Simulation summary

* surface reaction RuCl2(CO)3(a) → RuCl2(CO)2(a) + CO(a) on Al-terminated RuAl(100) with H preadsorbed at 13.0 atoms nm⁻², lateral cell area: 1.07 nm²: harmonic transition-state theory on optB88-vdW//rev-vdW-DF2 (remark: the same calculation in rev-vdW-DF2 missed its lab check on clean surfaces' barriers; the barrier may be too high, as the path starts above the reactants' lowest state; the layer rearranges into a higher form than its reference, and a lower one may exist; any barrier to entering the layer is left out; may be too fast, as any rise to the separated fragments isn't counted) log10 of the unblocked reaction probability per gas-surface encounter at 300 °C (no blocking by the layer) 0.0
* HfSSe (Se-Hf-S from the bottom) on HfS2 bilayer as its top layer slides from the AbC AbC into the AbC BcA stacking, stacking listed bottom to top, anions in uppercase, layers strained to a common in-plane lattice constant: DFT-LDA (remark: not checked against measurements) a 3.591 angstrom, change in the electrostatic potential step (top vacuum minus bottom vacuum) 45.9 mV, reversible 2D polarisation P⊥ (half the absolute change in perpendicular dipole moment per unit area) 0.203 pC/m, barrier to interlayer sliding from the AbC AbC stacking order 39.93 meV per unit cell, interlayer sliding barrier per area (AbC AbC start) 3.576 meV Å⁻², sliding barrier out of AbC BcA stacking 1.28 meV per unit cell
* H-terminated Si(100)-(2×1) (one H per dimer atom), band of the antisymmetric C-H stretch of CH3 bonded to C (2 modes per cell) at the reacting site after the step Si-H* + Ru(EtCp)(dmpd) → Si-Ru(EtCp)* + Hdmpd (dmpd = 2,4-dimethylpentadienyl), A_cell = 1.2 nm²: r2SCAN+rVV10 (remark: not checked against measurements; the product may have lower forms) surface-normal component of the infrared intensity per cell 5.1 km/mol
* zinc-blende GaAs, substitutional Au impurity at the Ga site (AuGa), net magnetization 3 μB (q = +1), 2 μB (q = 0): r²SCAN (remark: the spin is unsure; one charge would lose its carrier to a band; from an extrapolated curve; such barriers missed their lab check, and real ones can be far lower) classical activation energy for electron capture at charge +1, from the CC diagram 1.95 eV, Marcus activation energy for electron capture by the defect in charge state +1 2.06 eV, Marcus activation energy for hole capture by the defect in charge state 0 0.11 eV
* transfer of one chlorine atom from SiH2Cl2* to the surface, leaving SiH2Cl*, on NiSi(111) (Ni/Si-terminated, 1.7 preadsorbed CH2CHCH2/nm²), lateral cell area: 1.16 nm²: rev-vdW-DF2 (remark: this method missed its lab check on clean surfaces' barriers; the saddle is mainly another motion than the bond's breaking; the clean surface's value is doubtful) ΔETS relative to the clean surface (gas-phase reference for both) -0.28 eV
* monoclinic ZrO2, substitutional Cr impurity at the Zr site (CrZr), charge 0, spin 1, about C1 symmetry, nucleus: Cr with 6 O at 1.79 to 2.33 Å, part of the defect and with the most spin: HSE (remark: transition-metal guests' couplings missed their lab check; the orbital term is left out, and may be large) weakest principal component of the chromium-53 hyperfine interaction 3.69 MHz, intermediate-magnitude principal value of the ⁵³Cr hyperfine tensor 40.7 MHz, largest-magnitude principal value of the ⁵³Cr hyperfine tensor 43.1 MHz, core-polarization contribution to the ⁵³Cr isotropic hyperfine constant 58.8 MHz
* theta-Al2O3, substitutional F impurity at the O site complexed with a substitutional N impurity at the O site (FO–NO), charge +1, spin 1/2, on the O site with 3 Al at a mean 1.83 Å and the O site with 3 Al at a mean 1.79 Å, about C1 symmetry, nucleus: Al with 4 O at 1.86 to 1.99 Å and 1 N at 1.88 Å, 1.88 Å from the atom with the most spin: r2SCAN on HSE06 geometries Voronoi spin population of the atom -0.002 electrons
* beta-Ga2O3, substitutional Hf impurity at the Ga site complexed with a Ga vacancy (HfGa–VGa), charge -1, spin 1/2, on the Ga site with 4 O at a mean 1.84 Å and the Ga site with 4 O at a mean 1.84 Å, about Cs symmetry, nucleus: Ga with 4 O at 1.83 to 1.86 Å, 4.28 Å from the atom with the most spin: r2SCAN on HSE06 geometries (remark: this charge is never the stable one; the isotropic part lacks core polarization; in a test radical the isotropic part was over 25% off the all-electron value) ⁶⁹Ga isotropic hyperfine coupling -6.11 MHz, Ga-69 dipolar hyperfine constant A_dip (A∥ = A_iso + 2A_dip) 0.32 MHz
* amorphous In-Zn oxide (In:Zn = 5:1), Zn atom (neighbours O at 1.89, 1.98 and 2.02 Å; H at 1.69 Å; nearest metal In at 2.88 Å; 1.69 Å from the defect) at interstitial H (charge -1; as H on metal; nearest metals Zn at 1.7 Å, In at 2.0 Å, Zn at 2.5 Å, Zn at 3.2 Å and In at 3.3 Å): r2SCAN ΔSCF (remark: not checked against measurements; a learned potential made the glass; usually not the lowest form at this charge; without the cell's charged background, about 0.2 eV higher per unit of positive charge) ΔBE(Zn 2p) relative to the Zn mean in the defect-free film -0.21 eV
* amorphous InGaZnO4 with a low mass density of 4.75 g cm⁻³, O atom (bonded to 2 In and 1 Ga; 3.50 Å from the defect) at an O vacancy with one H 4.3 Å away (charge +1; as H on metal; the missing O was bonded to 2 In and 1 Ga; the metals nearest to the vacant site are Ga at 1.9 Å, In at 2.4 Å, In at 2.9 Å, Zn at 3.3 Å and Zn at 4.0 Å): r²SCAN (remark: such values missed their lab check; a learned potential made the glass) ¹⁷O QCC (C_Q) 5.03 MHz, EFG asymmetry parameter η 0.48
* gaseous Nb(CH3O)(CO)4: ωB97X-D3(BJ) electric dipole moment 3.20 D
* gas-phase electron-impact dissociative ionization WCl5(SH) + e⁻ → SH⁺ + WCl5 + 2e⁻: CCSD(T)//ωB97X-D3(BJ) (remark: not checked against measurements; some of this molecule's thresholds have a large triples correction) minimum energy thermochemically required for the reaction at 0 K 11.76 eV
* monoclinic HfO2 (space group P21/c), Mg on Hf's site next to N on O's site, charge 0, spin 1/2, on the O site with 3 Hf at a mean 2.08 Å, about C1 symmetry, nucleus: Hf with 6 O at 2.09 to 2.19 Å and 1 N at 2.21 Å, 2.21 Å from the atom with the most spin: PBEsol on HSE06 geometries (remark: the isotropic part lacks core polarization) A_iso(¹⁷⁷Hf) -20.1 MHz, ¹⁷⁷Hf dipolar HFC A_dip (A∥ = A_iso + 2A_dip) -0.65 MHz
* hexagonal La2O3 (space group P-3m1), substitutional Mn impurity at the La site (MnLa), charge +2, spin 1, about C3v symmetry, nucleus: La with 7 O at 2.32 to 2.85 Å, 3.43 Å from the atom with the most spin, mean of 3 alike: PBEsol on HSE06 geometries Voronoi spin population of the atom 0.007 electrons
* HfZrO4 (space group Pc), substitutional Ag impurity at the Hf site (AgHf), spin magnetic moments of 2 and 1 μB in charge states +1 and 0, respectively, metastable in charge state 0: HSE06 + one-dimensional multiphonon theory (remark: the same atoms are lower as another defect; the host also self-traps holes; from an extrapolated curve; such values missed their lab check badly, and real capture can be far faster) hole capture cross-section σp at 300 K via direct multiphonon emission, defect charge q = 0 before capture 1e-15 cm², hole capture cross-section σp at 150 K via direct multiphonon emission, defect charge q = 0 before capture 1e-15 cm², hole capture cross-section σp at 450 K via direct multiphonon emission, defect charge q = 0 before capture 1e-15 cm², hole capture coefficient Cp at 300 K by direct multiphonon capture, initial charge state 0 7.5e-09 cm³/s, apparent activation energy Eσ for hole capture at charge 0, from the cross-section near 300 K 0.00 eV
* gaseous Si(CH2tBu)F3, name: trifluoro(neopentyl)silane: binary-encounter-Bethe (BEB) theory on G0W0 levels//ωB97X-D3(BJ) (remark: not checked against measurements) electron impact energy at maximum σ_ion 86 eV
* Si-N bond scission by aqueous H3PO4 in Si(OH)3-NH2 (a model cluster for Si3N4), no extra explicit waters, [etchant] = 1 mol/L, by an associative mechanism: ωB97M-V/SMD//B3LYP-D4 (remark: this method missed its lab check; ωB97M-V's Si-N barriers are far below those from measured etch rates) maximum Gibbs energy rise from the reactants or any minimum to a later transition state at 25 °C 21.8 kJ/mol, log10(k_Eyring/s⁻¹) per bond at 25 °C with 1 mol/L etchant 9.0
* the reaction Rh(cyclo[C(CHCH3)CHCHCHCH])(cod)* → Rh(cod)* + cyclo[C(CHCH3)CHCHCHCH]* on Rh(211), cod: 1,5-cyclooctadiene: harmonic transition-state theory on RPBE//rev-vdW-DF2 (remark: a bond is so stretched that an adsorbate may be little more than its pieces; an adsorbate's ring lies on the surface, and has nearly left its metal) 200 °C forward rate constant, log10(k/s⁻¹) 10.0, 300 °C forward rate constant, log10(k/s⁻¹) 10.4, 400 °C forward rate constant, log10(k/s⁻¹) 10.7
* MoO2Br2* → MoOBr2* + O* on the Si-terminated tetragonal MoSi2(112) surface with 4.0 N(CH3)2/nm² preadsorbed, lateral cell area: 1.24 nm²: harmonic transition-state theory on RPBE//rev-vdW-DF2 (remark: the surface itself rearranges; any barrier to entering the layer is left out; may be too fast, as any rise to the separated fragments isn't counted) log10 of the unblocked reaction probability per gas-surface encounter at 300 °C (no blocking by the layer) -11.2
* Sb on Si's site near the interface of SiO2 on the polar faces of 4H-SiC, 1.3 Å into the 4H-SiC from interface 2, the C face, (000-1), of 4H-SiC against SiO2, at a site bonded to 4 C: TASK (remark: one site in one model; includes a wider rearrangement of the stack; not converged with the cell's size; the same calculation in HSE06 missed its lab check) thermodynamic transition level ε(+1/-1) relative to the 4H-SiC valence band maximum 1.90 eV
* Ag (space group Fm-3m), Hf migration by the vacancy mechanism, on Ag's site, paired with a vacancy of Ag: RPBE on r2SCAN geometries (remark: not checked against measurements) migration barrier in all three dimensions 0.94 eV, maximum saddle-point energy of the dopant-moving jumps, with the lowest dopant–vacancy pair as zero 0.94 eV, solute–vacancy binding energy (positive = attractive) 0.03 eV
* a-SiO2 functionalized with OH at 4.1 groups/nm², O atom (in C3H7O2V; bonded to V) of the adsorbed product of the step O-H* + O-VO(OiPr)2* → (O)2VO(OiPr)* + iPrOH (earlier: VO(OiPr)3 binds at O-H and loses OiPr as iPrOH), surface coverage 0.69 nm⁻²: r2SCAN ΔSCF on r2SCAN+rVV10 geometries (remark: its lab check passed, but had no case like this; one small patch, and a learned potential made the glass; the surface is metastable, as it has a lower form; the product may have lower forms) binding energy Eb of the oxygen 1s level with respect to the vacuum level of the surface without adsorbates (calibrated to one measured line) 537.24 eV, O 1s CLS relative to the substrate component -0.96 eV, O 1s initial-state shift vs. the substrate line 0.39 eV, final-state component of the O 1s CLS (referenced to the substrate line) -1.35 eV
* 4H-SiC (space group P63mc), interstitial Rh, 4H polytype, charge +2, spin 1/2, about Cs symmetry, nucleus: Si with 4 C at 1.85 to 1.94 Å, 2.65 Å from the atom with the most spin: HSE Voronoi spin population of the atom 0.006 electrons, local s-channel spin population (PAW-sphere projection) 0.002 electrons, p-projected spin magnetization within the atom's PAW sphere 0.003 electrons
* 2H-MoS2 (P63/mmc) with F on 2.08% of the S sites (7.7×10²⁰ cm⁻³), bulk layered crystal, periodic array of neutral dopants, at the undoped r2SCAN+rVV10 lattice, site symmetry m, no spin-orbit coupling: TASK on r2SCAN+rVV10 geometries (remark: not checked against measurements; another form is close in energy, and other methods may prefer it; one dopant per cell can't show mixed charge states) free carriers per dopant in the host bands 0.00
* atomic I adsorbed on Ru(0001) precovered with 0.6 cymene per nm², 1.59 nm² cell, cymene: p-cymene: RPBE//rev-vdW-DF2 (remark: the same calculation in rev-vdW-DF2 missed its lab check on clean surfaces) adsorption energy, with more negative values meaning stronger binding -2.87 eV
* gaseous SbCl2(NEtMe), name: dichloro(ethylmethylamido)antimony: B2GP-PLYP-D3(BJ)//ωB97X-D3(BJ) (remark: not checked against measurements; the ion is at best metastable) first adiabatic ionization energy 8.04 eV
* amorphous oxide with a metal composition of In:Ga:Zn = 1:3:6, O atom (bonded to 2 Ga and 1 Zn; 3.39 Å from the defect) at interstitial H (charge +1; as a hydroxyl; nearest metals Ga at 2.5 Å, Zn at 2.6 Å, In at 3.0 Å, Zn at 3.0 Å and Zn at 3.1 Å): LAK on r2SCAN geometries (remark: such values missed their lab check; a learned potential made the glass) ¹⁷O QCC (C_Q) 5.07 MHz
* reaction TiCpCl3* → TiCpCl2* + Cl* on Si-terminated C54-TiSi2(111) precovered with 8.8 Cl per nm², lateral cell area: 1.36 nm²: harmonic transition-state theory on optB88-vdW//rev-vdW-DF2 (remark: the same calculation in rev-vdW-DF2 missed its lab check on clean surfaces' barriers; the layer has a lower arrangement that the search missed; the surface itself rearranges; counts from the reactant's rearranged layer; the top may be too high, as its layer is in a higher form than the reactant's; the search may have missed a lower arrangement of the layer; may include a further rebuilding of the surface; no saddle, and the path may rise further; may be too fast, as any rise to the separated fragments isn't counted) log10 of the unblocked reaction probability per gas-surface encounter at 300 °C (no blocking by the layer) -17.6
* ZrO2/SiO2 on a (001)-oriented silicon substrate, O atom (bonded to 2 Si at 1.62 to 1.69 Å with an angle of 140°; 3.4 Å from the defect's centre; 1.0 Å into the amorphous SiO2 from the Si/SiO2 interface at the channel's upper face) at a Si dangling bond (backed by three Si) (charge -1; 0.2 Å into the Si from the Si/SiO2 interface at the channel's upper face) in a stack: r2SCAN ΔSCF on HSE06 geometries (remark: atoms' shifts narrowly missed their lab check; one small model of the interface) EB(O 1s, with defect) − EB(O 1s, same atom without defect) -0.52 eV
* (0001) face of wurtzite-structure ZnO after hydroxylation, carrying 5.6 OH bridges per nm², surface O atom (bonded to Zn, and to Si of the adsorbate; 0.1 Å above the adsorbate-free surface's top heavy atom) beside the adsorbed product of the step O-H* + SiH3(NiPr2) → O-SiH3* + HNiPr2, surface coverage 0.92 nm⁻²: HSE06 ΔSCF on r2SCAN+rVV10 geometries (remark: its lab check passed, but had no case like this; the slab has an unscreened polarization field; the slab's own field lowers the top's lines by roughly 0.2 eV against the substrate's; the product may have lower forms) binding energy Eb of the oxygen 1s level with respect to the vacuum level of the surface without adsorbates (calibrated to one measured line) 533.93 eV, O 1s CLS relative to the substrate component 0.82 eV
* clean GaP(110), reaction As (adatom) + P (top layer) → As (top layer) + P (adatom) (incorporation of an adatom), 1.25 nm² cell: r2SCAN+rVV10 (remark: charges from the smooth valence density) Bader charge of the As atom (as an adatom) -0.14 e, Bader charge of the As atom (in the top layer) -0.55 e
* amorphous oxide with a metal composition of In:Ga:Zn = 1:2:1, O atom (bonded to 4 In; 3.28 Å from the defect) at an O vacancy with one H 2.3 Å away (charge -1; as H on metal; the missing O was bonded to 1 In, 2 Ga and 1 Zn; the metals nearest to the vacant site are Ga at 1.6 Å, In at 1.7 Å, Ga at 2.5 Å, Zn at 2.6 Å and In at 3.7 Å): HSE06 on r2SCAN geometries (remark: such values missed their lab check; a learned potential made the glass; metals trap two of the electrons, and in HSE06 such forms are almost never as stable as charge +1) ¹⁷O QCC (C_Q) -1.92 MHz